Computed values

| Crystal | Space group | Functional | Result |
|---|---|---|---|
| Sr6MgIn | I4/mmm | r2SCAN meta-GGA | nearest neighbours (Sr–In) 3.56 Å; nearest neighbours (Sr–Mg) 3.56 Å; nearest neighbours (Sr–Sr) 3.99 Å |
| Ba2CoAgN | P4/mmm | r2SCAN meta-GGA | nearest neighbours (Co–N) 1.79 Å; nearest neighbours (Ba–N) 2.91 Å; nearest neighbours (Ba–Ag) 3.41 Å |
| Cs<sub>3</sub>La<sub>2</sub>Br<sub>9</sub> | R-3c | r2SCAN+rVV10 | nearest neighbours (La–Br) 2.84 Å; nearest neighbours (Cs–Br) 3.76 Å |
| La<sub>8</sub>Co<sub>3</sub>Ir<sub>2</sub> | C2/m | r2SCAN meta-GGA | nearest neighbours (La–Co) 2.65 Å; nearest neighbours (La–Ir) 2.86 Å |
| Ba<sub>5</sub>Ca<sub>3</sub> | P4/mmm | r2SCAN meta-GGA | nearest neighbours (Ba–Ca) 4.15 Å |
| CuPdS<sub>6</sub> | P-1 | r2SCAN+rVV10 | nearest neighbours (S–S) 1.97 Å; nearest neighbours (Cu–S) 2.31 Å; nearest neighbours (Pd–S) 2.33 Å |
| KNa<sub>2</sub>SbCl<sub>6</sub> | R3 | r2SCAN+rVV10 | nearest neighbours (Sb–Cl) 2.61 Å; nearest neighbours (Na–Cl) 2.71 Å; nearest neighbours (K–Cl) 3.04 Å |
| B2 GdAu | - | r2SCAN meta-GGA | nearest neighbours (Gd–Au) 3.13 Å |
| NpSe<sub>2</sub>BrCl | P-1 | r2SCAN+rVV10 | nearest neighbours (Se–Se) 2.32 Å; nearest neighbours (Np–Cl) 2.72 Å; nearest neighbours (Np–Br) 2.88 Å |
| AgCuSe<sub>2</sub> | C2/m | r2SCAN meta-GGA | nearest neighbours (Cu–Se) 2.36 Å; nearest neighbours (Ag–Se) 2.56 Å |
| VMoSi | P-62m | r2SCAN meta-GGA | nearest neighbours (V–Si) 2.35 Å; nearest neighbours (Mo–Si) 2.59 Å |
| Hf<sub>5</sub>ZrRu<sub>6</sub> | Cmmm | r2SCAN meta-GGA | nearest neighbours (Hf–Ru) 2.79 Å; nearest neighbours (Zr–Ru) 2.81 Å |
| ThMn12-type YFe12 | I4/mmm | r2SCAN meta-GGA | nearest neighbours (Fe–Fe) 2.39 Å; nearest neighbours (Y–Fe) 3.04 Å |
| RbCdPdF<sub>6</sub> | Imma | r2SCAN meta-GGA | nearest neighbours (Pd–F) 1.95 Å; nearest neighbours (Cd–F) 2.16 Å; nearest neighbours (Rb–F) 2.85 Å |
| La3Pt7Si4 | C2/m | r2SCAN meta-GGA | nearest neighbours (Pt–Si) 2.44 Å; nearest neighbours (La–Pt) 2.99 Å; nearest neighbours (La–Si) 3.07 Å |
| Sc<sub>2</sub>PtZn | P4/mmm | r2SCAN meta-GGA | nearest neighbours (Sc–Pt) 2.85 Å; nearest neighbours (Sc–Zn) 2.85 Å |
| K3Li2ZnF8 | C2/m | r2SCAN meta-GGA | nearest neighbours (Li–F) 1.80 Å; nearest neighbours (Zn–F) 2.01 Å; nearest neighbours (K–F) 2.59 Å |
| NaAtBr<sub>2</sub> | R-3m | r2SCAN+rVV10 | nearest neighbours (At–Br) 2.79 Å; nearest neighbours (Na–Br) 2.95 Å |
| K3Cu2PdBr9 | P-3m1 | r2SCAN+rVV10 | nearest neighbours (Cu–Br) 2.53 Å; nearest neighbours (Pd–Br) 2.56 Å; nearest neighbours (K–Br) 3.55 Å |
| SrLa<sub>2</sub>Sc<sub>2</sub>O<sub>7</sub> | I4/mmm | r2SCAN meta-GGA | nearest neighbours (Sc–O) 2.03 Å; nearest neighbours (La–O) 2.28 Å; nearest neighbours (Sr–O) 2.87 Å |
| Cs<sub>2</sub>VSeS<sub>2</sub> | C2/m | r2SCAN+rVV10 | nearest neighbours (V–S) 2.14 Å; nearest neighbours (V–Se) 2.28 Å; nearest neighbours (Cs–S) 3.48 Å |
| La<sub>6</sub>EuOsBr<sub>12</sub> | P-1 | r2SCAN+rVV10 | nearest neighbours (La–Os) 2.77 Å; nearest neighbours (Eu–Br) 3.00 Å; nearest neighbours (La–Br) 3.01 Å |
| MgPtAu | Cmcm | r2SCAN meta-GGA | nearest neighbours (Mg–Pt) 2.69 Å; nearest neighbours (Au–Au) 2.84 Å |
| LaAg<sub>4</sub>Si<sub>2</sub> | Cmmm | r2SCAN meta-GGA | nearest neighbours (Si–Si) 2.36 Å; nearest neighbours (Ag–Si) 2.59 Å; nearest neighbours (La–Si) 3.26 Å |